Calculated properties

| Crystal | Symmetry | Theory | Linear dichroism of the O K edge [Mb] | Depth of the O K edge's first peak under the conduction band by the Bethe-Salpeter equation [eV] |
|---|---|---|---|---|
| LiOH | P4/nmm, #129 | BSE on r2SCAN | 4.471 | 2.9 |
| NH3OF4 | P1, #1 | BSE on r2SCAN | 15.278 | 7.5 |
| K2(NO3)I | R3m, #160 | BSE on r2SCAN | 7.207 | 5.5 |